Computed values

rev-vdW-DF2 run on decomposition of adsorbed CH₃CC to adsorbed CH₃C and adsorbed atomic carbon on the Ru(10-11) surface finished: C–C distance at the transition state (breaking bond) = 1.88 Å, abs(ν_imag) at the TS, rigid slab = 384 cm-1, net Bader charge on the adsorbate in the activated complex = -0.93 e, ΔE_ZPE‡ for the forward reaction = -0.06 eV
rev-vdW-DF2 run on the reaction CCC(C)O* → CCO* + C2* on Mo(110) finished: C–C distance at the transition state (breaking bond) = 1.83 Å, abs(ν_imag) at the TS, rigid slab = 392 cm-1, net Bader charge on the adsorbate in the activated complex = -2.24 e, ΔE_ZPE‡ for the forward reaction = -0.04 eV